DFT results

With r2SCAN meta-GGA, we obtain for the Y-Pt-Pd-In compound YPtPdIn in F-43m, no. 216 a volume of 19.2 Å³/atom.
With r2SCAN+SOC, we obtain for the (0001) face of gold antimonide Au2Sb in P6_3/mmc, no. 194 (17.1 Å thick) a density of states within about 0.2 eV of the Fermi level of 0.449 states/eV per atom.
With mBEEF, we obtain for the (110) surface of Fe2IrAl3 in P4/mmm (4.1 Å film) a work function of 4.64 eV.
Calculations on the Hf-Ta-Mo-Nb compound Hf4TaMo3Nb4 in I4mm, no. 107 with PET-OMat-S (machine-learned potential) yield a formation energy of 0.00 eV/atom.